DFT results

compound & system & method & remark & result \\
\hline
HCl-treated α-cristobalite SiO$_2$(101), 4.9 single silanols and 2.5 added HCl per nm² & one impact of a neutral 50 eV Ar atom, incident along the normal, aimed at a point 0.1 Å from the highest Si atom, on a line that passes 1.16 Å from H 0.5 Å above the top and 0.81 Å from O 0.1 Å below the top, slab at 0 K, depths below the host's highest atom, negative above it & r2SCAN molecular dynamics & one trajectory, not a mean & E$_k$(projectile) at t = 0.8 fs 50.01 eV; E$_k$(projectile) at t = 5 fs 49.97 eV; E$_k$(projectile) at t = 9.2 fs 49.73 eV; E$_k$(projectile) at t = 13.4 fs 48.18 eV; E$_k$(projectile) at t = 17.6 fs 40.65 eV; E$_k$(projectile) at t = 20.3 fs 32.62 eV \\
reconstructed bare β-Si$_3$N$_4$(0001) & one impact of a neutral 5 eV Cl atom, incident along the normal, aimed at a point 0.1 Å from the highest Si atom, on a line that passes 0.10 Å from Si 0.6 Å below the top and 1.66 Å from N at the top, slab at 0 K, depths below the host's highest atom, negative above it & r2SCAN molecular dynamics & one trajectory, not a mean & E$_k$(projectile) at t = 1.3 fs 5.27 eV; E$_k$(projectile) at t = 13 fs 5.47 eV; E$_k$(projectile) at t = 24.4 fs 5.80 eV; E$_k$(projectile) at t = 36 fs 3.72 eV; E$_k$(projectile) at t = 40.4 fs 1.08 eV; E$_k$(projectile) at t = 76.9 fs 0.25 eV \\
amorphous Al$_2$O$_3$ with fluorine, reconstructed & one impact of a neutral 15 eV Ar atom, incident along the normal, on a line that passes 1.32 Å from F 0.7 Å above the top and 1.45 Å from Al 0.5 Å below the top, slab at 0 K, depths below the host's highest atom, negative above it & r2SCAN molecular dynamics & one trajectory, not a mean; a learned potential made the glass & E$_k$(projectile) at t = 47 fs 5.04 eV; E$_k$(projectile) at t = 59.9 fs 2.79 eV; E$_k$(projectile) at t = 100.2 fs 2.15 eV; E$_k$(projectile) at t = 136.2 fs 2.48 eV; E$_k$(projectile) at t = 154.2 fs 2.59 eV; E$_k$(projectile) at t = 190.2 fs 2.61 eV \\
uncovered TiN(100) substrate & one impact of a neutral 50 eV Ar atom, incident at 75° from the normal, on a line that passes 1.24 Å from N at the top and 1.97 Å from Ti 0.2 Å below the top, slab at 0 K, depths below the host's highest atom, negative above it & r2SCAN molecular dynamics & one trajectory, not a mean & E$_k$(projectile) at t = 25.9 fs 49.93 eV; E$_k$(projectile) at t = 30.1 fs 49.87 eV; E$_k$(projectile) at t = 59.6 fs 47.74 eV; E$_k$(projectile) at t = 70 fs 43.80 eV; E$_k$(projectile) at t = 86 fs 43.11 eV; E$_k$(projectile) at t = 121.9 fs 43.78 eV \\